Simulation summary

* (100)-oriented tetragonal BaNi₂SnSb surface [No. 129], 9.0 Å thick: BEEF-vdW (remark: doubtful) mean density of states in a window of roughly ±0.2 eV centred on EF 0.855 states/eV per atom
* (001)-oriented monoclinic LaZnAl surface [No. 12], 10.9 Å thick: r2SCAN mean density of states in a window of roughly ±0.2 eV centred on EF 0.538 states/eV per atom
* (001)-oriented monoclinic Pd₃Ag₂Sn surface [No. 10], 13.9 Å thick: PBEsol mean density of states in a window of roughly ±0.2 eV centred on EF 0.366 states/eV per atom
* (100)-oriented tetragonal Ba₂SnBi₂ surface [No. 127], 16.8 Å thick: LDA mean density of states in a window of roughly ±0.2 eV centred on EF 0.417 states/eV per atom
* (010)-oriented orthorhombic Mn₅FeCo₆ surface [No. 65], 17.9 Å thick: HSE06 mean density of states in a window of roughly ±0.2 eV centred on EF 0.443 states/eV per atom, spin polarization ratio near the Fermi energy -53.54 %, largest local magnetic moment (spin contribution) 3.873 μB
* SrCa2Zn2 [Cmmm], (100) surface, 6.6 Å film: r2SCAN+SOC (remark: doubtful) mean density of states in a window of roughly ±0.2 eV centred on EF 0.840 states/eV per atom
* (100)-oriented tetragonal LuCo₂Ge₂ surface [No. 139], 5.8 Å thick: HISS mean density of states in a window of roughly ±0.2 eV centred on EF 0.415 states/eV per atom
* (112̄0)-oriented epsilon-Fe2N-type tungsten semicarbide surface, 7.8 Å thick: r2SCAN+SOC mean density of states in a window of roughly ±0.2 eV centred on EF 0.608 states/eV per atom
* (010)-oriented monoclinic PtPdTeSe₃ surface [No. 7], 12.0 Å thick: PBEsol mean density of states in a window of roughly ±0.2 eV centred on EF 0.343 states/eV per atom
* (0001)-oriented trigonal Pt₇Au₂ surface [No. 162], 13.7 Å thick: vdW-DF-C09 mean density of states in a window of roughly ±0.2 eV centred on EF 1.500 states/eV per atom
* (100)-oriented tetragonal KMnTe₂ surface [No. 119], 10.7 Å thick: vdW-DF-C09 mean density of states in a window of roughly ±0.2 eV centred on EF 0.405 states/eV per atom, spin polarization ratio near the Fermi energy 61.45 %, largest local magnetic moment (spin contribution) 4.067 μB
* orthorhombic Hf₂B₃ [No. 63]: HSE06 mean density of states in a window of roughly ±0.2 eV centred on EF 0.179 states/eV per atom
* (100)-oriented monoclinic Y₂Ni₂Cu₃ surface [No. 12], 4.4 Å thick: HISS mean density of states in a window of roughly ±0.2 eV centred on EF 0.326 states/eV per atom
* Ti3ZnN [P63/mmc], (10-10) surface, 9.8 Å film: r2SCAN mean density of states in a window of roughly ±0.2 eV centred on EF 0.783 states/eV per atom
* Ti3Nb2Al2 [R-3m], (0001) surface, 13.3 Å film: HSE06 mean density of states in a window of roughly ±0.2 eV centred on EF 0.819 states/eV per atom
* (101)-oriented tetragonal ZrPd₅In₄ surface [No. 123], 9.8 Å thick: PBEsol mean density of states in a window of roughly ±0.2 eV centred on EF 0.531 states/eV per atom
* cubic Hf₃Si [No. 221]: r2SCAN+SOC mean density of states in a window of roughly ±0.2 eV centred on EF 0.732 states/eV per atom, mean magnitude of the group velocity on the Fermi surface 3.839 10⁵ m/s
* orthorhombic Ba₂AuCu [No. 38]: HISS mean density of states in a window of roughly ±0.2 eV centred on EF 0.613 states/eV per atom, mean magnitude of the group velocity on the Fermi surface 4.923 10⁵ m/s
* monoclinic TaV₂N [No. 12]: TM mean density of states in a window of roughly ±0.2 eV centred on EF 0.556 states/eV per atom, mean magnitude of the group velocity on the Fermi surface 3.272 10⁵ m/s
* tetragonal CaPdNiP₂ [No. 119]: HISS mean density of states in a window of roughly ±0.2 eV centred on EF 0.300 states/eV per atom
* Ti4Rh5Al [P4/mmm]: BEEF-vdW mean density of states in a window of roughly ±0.2 eV centred on EF 0.998 states/eV per atom
* (112̄0)-oriented trigonal PtCu₂Al₂ surface [No. 156], 4.1 Å thick: HSE06 (remark: doubtful) mean density of states in a window of roughly ±0.2 eV centred on EF 0.480 states/eV per atom
* Ti5Ru4Pd [P4/mmm], (110) surface, 8.7 Å film: r2SCAN mean density of states in a window of roughly ±0.2 eV centred on EF 0.633 states/eV per atom
* YRh2B2C [I4/mmm], (100) surface, 3.7 Å film: r2SCAN+SOC mean density of states in a window of roughly ±0.2 eV centred on EF 0.376 states/eV per atom